Computed values

Compound	Case	Theory	WBI of the In–O bond to the leaving group	Central In atomic charge (IAO) [e]	Charge of the departing O atom in the intrinsic atomic orbital basis [e]	WBI(In–Cl, forming)
first transition state in the aqueous cleavage of the In-O bond of In(OH)2(H2O)-OSi(OH)3 (a cluster model of a silicate of In) by HCl	3 further explicit waters, etchant at 1 mol/L, its parts already together, a path on which the metal first binds the new group; at this point: In-Cl forms	ωB97M-V/SMD//B3LYP-D4	0.46	1.50	-1.04	0.27